First-principles data

At the r2SCAN+rVV10 level, RuAg₃Br₆Cl₂ in C2/m, #12 shows an average volume per atom of 26 A^3/atom.
At the DFT-r2SCAN level, ScCoAl in Pnma shows a Bader partial charge averaged over Sc sites of 1.48 e, a Bader partial charge averaged over Co sites of -2.40 e and a Bader partial charge averaged over Al sites of 0.93 e.
According to r2SCAN+rVV10, HgTlAsS₃ in Cmce, #64 has a Bader partial charge averaged over Tl sites of 0.63 e, a Bader partial charge averaged over Hg sites of 0.60 e, a Bader partial charge averaged over As sites of 0.82 e and a Bader partial charge averaged over S sites of -0.68 e.
At the r2SCAN shifted to the HSE06 gap level, Pr₃AsS₅Cl₂ in Cc, #9 (remark: 4f levels left out) shows a direct-transition absorption onset at α = 1 × 10⁴ cm⁻¹ of 3.17 eV, a calculated blueshift of the absorption onset from the bandgap of 0.04 eV, a direct-transition absorption onset at α = 10 × 10⁴ cm⁻¹ of 3.69 eV, a direct absorption coefficient at 589 nm of 0.00 per μm and a limiting efficiency of a 0.5-micrometre-thick solar cell based on the direct absorption spectrum of 2.9 %.
According to r2SCAN shifted to the HSE06 gap+SOC, PaI₄Cl in I4/m, #87 has a calculated blueshift of the absorption onset from the bandgap of 0.19 eV, a direct-transition absorption onset at α = 10 × 10⁴ cm⁻¹ of 2.68 eV, a direct absorption coefficient at 589 nm of 0.00 per μm and a limiting efficiency of a 0.5-micrometre-thick solar cell based on the direct absorption spectrum of 16.3 %.
According to DFT-HSE06, RbKF6 in C2/m has a calculated smallest direct gap of 2.77 eV.
At the r2SCAN+rVV10 shifted to the HSE06 gap level, C₂₁H₁₅NO₃ in P-1, #2 shows a n(0) of 1.94, a high-frequency dielectric constant ε_∞ of 3.77, a RI at 589 nm of 2.08, a zero-frequency electronic birefringence Δn(0) of 0.607, a birefringence at 589 nm of 0.793 and a direct-transition absorption onset at α = 1 × 10⁴ cm⁻¹ of 2.75 eV.
At the DFT-HSE06 level, Al₂SrSi₂ in P-3m1, #164 shows a calculated band gap of 0.0 eV.